Simulation summary

- clean Mo(110) surface, reaction TaCl5 → TaCl4* + Cl* at a full inhibitor layer of aniline (bound by aniline → C6H6N* + ½ H2; 2.6 per nm²), 1.54 nm² slab cell, gas phase at 10 Pa: transition-state theory on rev-vdW-DF2//r2SCAN+rVV10 (remark: not checked against measurements; an unconfirmed saddle; the inhibitors move aside, over an unknown barrier; the product can fall back, so it assumes a further step that takes 1 s; with estimated vibrations) log10(r_net / s⁻¹) per site at 250 °C, competing reactions neglected -13.9, log10(r_net / s⁻¹) per site at 400 °C, competing reactions neglected -13.9, log10(r_net / s⁻¹) per site at 550 °C, competing reactions neglected -13.9